| Formula | Space group | Method | Remark | Result | experimental value |
|---|---|---|---|---|---|
| Cu₂NI | P-4m2 | SevenNet-l3i5 (machine-learned potential) | doubtful: it relaxed to a cell whose proportions differ from the given one's by over 8% | elastic constant C11 166.1 GPa; elastic constant C12 58.09 GPa; elastic constant C13 49.46 GPa; elastic constant C33 127.6 GPa; elastic constant C44 -11.39 GPa | - |
| ZnGeSn2P4 | I-4 | PET-MAD-S 1.6 (machine-learned potential) | - | elastic constant C11 94.51 GPa; elastic constant C12 44.43 GPa; elastic constant C13 41.19 GPa; elastic constant C33 37.27 GPa; elastic constant C44 25.48 GPa | - |
| RbAgCl₂ | P-3m1 | SevenNet-l3i5 (machine-learned potential) | - | elastic constant C11 34.05 GPa; elastic constant C12 22.34 GPa; elastic constant C13 19.85 GPa; elastic constant C33 47.54 GPa; elastic constant C44 -1.62 GPa | - |
| PbSnS₂ | P4mm | rev-vdW-DF2 | doubtful: the cell is unstable against strain in DFT | elastic constant C11 31.27 GPa; elastic constant C12 73.87 GPa; elastic constant C13 19.26 GPa; elastic constant C33 30.92 GPa; elastic constant C44 6.38 GPa | - |
| Ru | Im-3m | LDA | doubtful: the cell is unstable against strain in DFT | elastic constant C11 72.84 GPa; elastic constant C12 467.7 GPa; elastic constant C44 199.9 GPa | - |
| SnZnO2 | P4mm | LDA | doubtful: the cell is unstable against strain in DFT | elastic constant C11 104.1 GPa; elastic constant C12 95.25 GPa; elastic constant C13 9.32 GPa; elastic constant C33 20.40 GPa; elastic constant C44 -7.71 GPa | - |
| CuZrN₂ | R-3m | MACE-MPA-0 (machine-learned potential) | - | elastic constant C11 285.6 GPa; elastic constant C12 198.6 GPa; elastic constant C13 97.45 GPa; elastic constant C33 214.1 GPa; elastic constant C44 -46.68 GPa | - |
| GaBAsSb | R3m | PET-OMAD-S (machine-learned potential) | - | elastic constant C11 129.8 GPa; elastic constant C12 38.65 GPa; elastic constant C13 39.56 GPa; elastic constant C33 82.26 GPa; elastic constant C44 -11.40 GPa | - |
| AgLi2CuS2 | P-6m2 | SevenNet-0 (machine-learned potential) | - | elastic constant C11 36.23 GPa; elastic constant C12 173.9 GPa; elastic constant C13 24.16 GPa; elastic constant C33 42.72 GPa; elastic constant C44 3.91 GPa | - |
| TiCu | R-3m | SevenNet-l3i5 (machine-learned potential) | - | elastic constant C11 127.2 GPa; elastic constant C12 102.7 GPa; elastic constant C13 84.10 GPa; elastic constant C33 145.8 GPa; elastic constant C44 33.19 GPa | - |
| HfGeO4 | P-4m2 | GGA-PBE | doubtful: the cell is unstable against strain in DFT | elastic constant C11 238.2 GPa; elastic constant C12 253.2 GPa; elastic constant C13 72.19 GPa; elastic constant C33 175.1 GPa; elastic constant C44 -2627 GPa | - |
| ordered Cs₃SI₀.₅Cl₀.₅ | P-6m2 | SevenNet-l3i5 (machine-learned potential) | - | elastic constant C11 20.54 GPa; elastic constant C12 27.43 GPa; elastic constant C13 22.47 GPa; elastic constant C33 42.47 GPa; elastic constant C44 2.01 GPa | - |
| bcc La | - | PET-MAD-S 1.6 (machine-learned potential) | doubtful: the cell is unstable against strain in DFT | elastic constant C11 -12.75 GPa; elastic constant C12 35.54 GPa; elastic constant C44 -2.09 GPa | C44 10 GPa (bcc, bcc phase, stabilised by temperature) |
| ordered InGa₀.₅Al₀.₅S₃ | R3 | SevenNet-l3i5 (machine-learned potential) | - | elastic constant C11 116.4 GPa; elastic constant C12 72.35 GPa; elastic constant C13 31.92 GPa; elastic constant C33 88.10 GPa; elastic constant C44 6.47 GPa | - |
| body-centered cubic Ti | - | GGA-PBEsol | doubtful: the cell is unstable against strain in DFT | elastic constant C11 102.2 GPa; elastic constant C12 119.9 GPa; elastic constant C44 39.51 GPa | - |
| ScNiZn₂ | Fm-3m | MACE-MPA-0 (machine-learned potential) | - | elastic constant C11 83.26 GPa; elastic constant C12 92.04 GPa; elastic constant C44 54.91 GPa | - |